[r²SCAN+D3(BJ)] HBiSe2O6 (Cc), sheet, 3 layers: calculated electronic band gap = 3.4 eV